{"formula": "tetragonal PdBaF4", "sg": "I4/mcm", "xc": "DFT-r2SCAN", "calculated Eg (direct) [eV]": 1.89}